Calculated properties

| formula | space group | system | functional | remark | result |
|---|---|---|---|---|---|
| tetragonal rutile SnO2 | - | P_O center | DD-RSH-CAM | this charge state isn't settled | d_min(P–O), q = +7 1.52 Å; off-centre displacement of the P atom at charge +7 1.80 Å |
| GaInZnO4 | R3m | P_O center, lattice site of multiplicity 3 and Wyckoff letter a, bonded to 3 Ga, bond lengths averaging 1.91 Å | DFT-r2SCAN | - | d_min(P–O), q = +7 1.54 Å; off-centre displacement of the P atom at charge +7 2.62 Å; off-centre displacement of the P atom at charge +5 2.48 Å |
| ferroelectric TaLiO3 | R3c | P_Ta center | DFT-HSE06 | - | d_min(P–O), q = +4 1.52 Å; off-centre displacement of the P atom at charge +4 0.70 Å; d_min(P–O), q = +2 1.52 Å; off-centre displacement of the P atom at charge +2 0.72 Å; d_min(P–O), q = 0 1.53 Å; off-centre displacement of the P atom at charge 0 0.53 Å |
| ZrHfO4 | Cmmm | P_O center, 4g site, 1 × Hf + 2 × Zr at avg. 2.10 Å | DFT-r2SCAN | - | d_min(P–O), q = +7 1.55 Å; off-centre displacement of the P atom at charge +7 1.85 Å |